| Crystal | Space group | Functional | Calculated band gap [eV] | measured |
|---|---|---|---|---|
| α-Na2B4O7 | P-1 | HSE06+D3 | 6.49 | - |
| alpha-Na₂IrO₃ | - | vdW-DF2 | 0.00 | band gap 0.42 eV (Mott gap, approximate) |